First-principles data

Q: What does r2SCAN give for PbZnO2 [P6_3mc]?
A: The computed bandgap is 2.83 eV.

Task: estimate the HSE06 result for SrRuO3(O2) [P-1].
Answer: computed bandgap 2.07 eV

Task: estimate the r2SCANh result for PbCu16Cd8Si7Te8S24 [Cm].
Answer: computed bandgap 1.08 eV

Task: estimate the DD-r2SCANH with spin-orbit coupling result for CsY3F10 [Fm-3m].
Answer: computed bandgap 12.08 eV

Task: estimate the r2SCAN result for LiOsO4 [Cmmm].
Answer: computed bandgap 1.07 eV

Task: estimate the r2SCAN+rVV10 result for K9HC13O(OH)8 [P-1].
Answer: computed bandgap 0.07 eV

Task: estimate the HSE06 result for CoInGa2(BO3)4 [R-3].
Answer: computed bandgap 4.33 eV

Task: estimate the HSE06 result for Bi4Nb10TcTeO36 [P-1].
Answer: computed bandgap 2.40 eV